C₉H₁₀N₂O₄ [P1̄] by r²SCAN+rVV10 -> distance to the next valence band 0.00 eV
C₁₃H₁₁CuN₃O₆ [P1̄] by r²SCAN+rVV10 -> hole mass (at 19° from [10−1]) 21 m_e, hole mass (at 16° from b) 33 m_e